Calculated properties

r²SCAN+rVV10 predicts that La$_{4}$AsP$_{2}$Te (space group P2/m) has a centre of gravity of the occupied As 4p states with respect to the Fermi energy of -2.14 eV, a P 3p orbital occupancy per atom of 3.8, a centre of gravity of the occupied P 3p states with respect to the Fermi energy of -2.44 eV, a Te 5s orbital occupancy per atom of 1.6, a centre of gravity of the occupied Te 5s states with respect to the Fermi energy of -11.82 eV and a Te 5p orbital occupancy per atom of 4.4.

r2SCAN predicts that Y6C2AsS3 (space group C2/m) has a centre of gravity of the occupied As 4p states with respect to the Fermi energy of -2.96 eV, a S 3p orbital occupancy per atom of 4.7 and a centre of gravity of the occupied S 3p states with respect to the Fermi energy of -4.63 eV.

r2SCAN gives ScHf3C2Se2 (space group P3m1) a centre of gravity of the occupied Se 4p states with respect to the Fermi energy of -4.60 eV.

r²SCAN+rVV10 gives BaInBi$_{3}$ (space group Pmn2$_{1}$) a centre of gravity of the occupied Bi 6s states with respect to the Fermi energy of -10.97 eV, a Bi 6p orbital occupancy per atom of 3.5 and a centre of gravity of the occupied Bi 6p states with respect to the Fermi energy of -2.61 eV.

r²SCAN+rVV10 gives germanium monoarsenide (space group R$\bar{3}$m) a centre of gravity of the occupied As 4p states with respect to the Fermi energy of -3.61 eV.

r²SCAN+rVV10 gives La$_{2}$YP$_{2}$ (space group P4/mbm) a centre of gravity of the occupied P 3p states with respect to the Fermi energy of -3.11 eV.

r²SCAN+rVV10 gives CsCe$_{2}$S$_{6}$ (space group Amm2) a centre of gravity of the occupied S 3p states with respect to the Fermi energy of -3.18 eV.

r²SCAN+rVV10 predicts that Y$_{8}$As$_{3}$Te$_{4}$Se (space group R$\bar{3}$m) has a centre of gravity of the occupied Te 5s states with respect to the Fermi energy of -12.54 eV, a Te 5p orbital occupancy per atom of 4.6, a centre of gravity of the occupied Te 5p states with respect to the Fermi energy of -4.15 eV, a Se 4p orbital occupancy per atom of 4.6 and a centre of gravity of the occupied Se 4p states with respect to the Fermi energy of -5.17 eV.

r2SCAN predicts that EuNi$_{2}$SiP (space group I4mm) has a centre of gravity of the occupied Si 3p states with respect to the Fermi energy of -3.62 eV, a P 3p orbital occupancy per atom of 3.7 and a centre of gravity of the occupied P 3p states with respect to the Fermi energy of -4.40 eV.

r²SCAN+rVV10 predicts that ZrSnSe$_{2}$ (space group R$\bar{3}$m) has a centre of gravity of the occupied Se 4p states with respect to the Fermi energy of -3.69 eV.

r2SCAN gives Ag$_{4}$SbS$_{4}$ (space group Cmcm) a centre of gravity of the occupied S 3p states with respect to the Fermi energy of -3.46 eV.

r²SCAN+rVV10 gives BaPb$_{2}$Sb$_{2}$ (space group R$\bar{3}$m) a centre of gravity of the occupied Sb 5s states with respect to the Fermi energy of -9.09 eV, a Sb 5p orbital occupancy per atom of 3.9 and a centre of gravity of the occupied Sb 5p states with respect to the Fermi energy of -2.21 eV.

r2SCAN predicts that YAgAs$_{2}$ (space group P4/nmm) has a centre of gravity of the occupied As 4p states with respect to the Fermi energy of -2.71 eV.

r2SCAN gives Ag$_{2}$Sn$_{3}$Se$_{6}$ (space group C2/m) a centre of gravity of the occupied Se 4p states with respect to the Fermi energy of -3.26 eV.

r2SCAN predicts that Ni3SnSe2S2 (space group C2) has a centre of gravity of the occupied Se 4p states with respect to the Fermi energy of -4.21 eV, a S 3p orbital occupancy per atom of 4.7 and a centre of gravity of the occupied S 3p states with respect to the Fermi energy of -4.84 eV.

r2SCAN predicts that Y$_{4}$CSeS$_{2}$ (space group P2/m) has a centre of gravity of the occupied S 3p states with respect to the Fermi energy of -4.89 eV.

r²SCAN+rVV10 predicts that La$_{6}$PSe$_{5}$ (space group C2/m) has a centre of gravity of the occupied Se 4p states with respect to the Fermi energy of -4.37 eV.

r²SCAN+rVV10 gives CsYbGaTe$_{3}$ (space group Cmcm) a centre of gravity of the occupied Ga 4s states with respect to the Fermi energy of -7.70 eV, a Ga 4p orbital occupancy per atom of 1.9, a Te 5s orbital occupancy per atom of 1.7, a centre of gravity of the occupied Te 5s states with respect to the Fermi energy of -11.73 eV, a Te 5p orbital occupancy per atom of 4.5 and a centre of gravity of the occupied Te 5p states with respect to the Fermi energy of -3.07 eV.

r²SCAN+rVV10 gives MnTeSe4 (space group P2/m) a centre of gravity of the occupied Se 4p states with respect to the Fermi energy of -3.02 eV.

r2SCAN predicts that InNb$_{6}$Te$_{3}$Se$_{5}$ (space group P$\bar{6}$) has a centre of gravity of the occupied Te 5s states with respect to the Fermi energy of -12.02 eV, a Te 5p orbital occupancy per atom of 4.2, a centre of gravity of the occupied Te 5p states with respect to the Fermi energy of -3.65 eV, a Se 4p orbital occupancy per atom of 4.4 and a centre of gravity of the occupied Se 4p states with respect to the Fermi energy of -4.32 eV.

r²SCAN+rVV10 gives SrCa$_{2}$LaTe$_{4}$ (space group P2/m) a centre of gravity of the occupied Te 5p states with respect to the Fermi energy of -3.78 eV.

r²SCAN+rVV10 gives La$_{6}$Ge$_{3}$TeS$_{2}$ (space group C2/m) a centre of gravity of the occupied Ge 4p states with respect to the Fermi energy of -0.82 eV, a Te 5s orbital occupancy per atom of 1.6, a centre of gravity of the occupied Te 5s states with respect to the Fermi energy of -11.38 eV, a Te 5p orbital occupancy per atom of 4.4, a centre of gravity of the occupied Te 5p states with respect to the Fermi energy of -3.18 eV and a S 3p orbital occupancy per atom of 4.7.

r²SCAN+rVV10 gives PaSe2S (space group P21/m) a centre of gravity of the occupied S 3p states with respect to the Fermi energy of -4.05 eV.

r²SCAN+U+rVV10 predicts that K$_{2}$TlCu$_{2}$Cl$_{6}$ (space group C2/m) has a centre of gravity of the occupied Cu 3d states with respect to the Fermi energy of -2.85 eV, a Cl 3p orbital occupancy per atom of 5.6 and a centre of gravity of the occupied Cl 3p states with respect to the Fermi energy of -2.68 eV.